Calculations on PdNi5Al6 (space group C2/m) ((010) plane strained biaxially by +1.5%, remaining dimensions unchanged) with SevenNet-l3i5 (machine-learned potential) yield an energy relative to the unstrained cell of 5.513 meV/atom and a mean in-plane stress, positive in tension of 4.571 GPa.